compound  symmetry  theory  remark  ΔE_mix vs. R3m HfTeHI and R3m HfSeHI [meV atom⁻¹]
Hf4Te3SeH4I4  R3m  r2SCAN+D3(BJ)+SOC  doubtful: it includes the strain energy of another functional's geometry  1.828